Q: What does r2SCAN meta-GGA give for CrPt₁₂In₃ [P4/mmm, No. 123]?
A: The mean Bader charge (Cr) is 1.22 e, the mean Bader charge (Pt) is -0.39 e and the mean Bader charge (In) is 1.14 e.

Q: What does r2SCAN meta-GGA give for Sc6IrO12 [R-3]?
A: The mean Bader charge (Sc) is 2.11 e, the mean Bader charge (Ir) is 2.34 e and the mean Bader charge (O) is -1.25 e.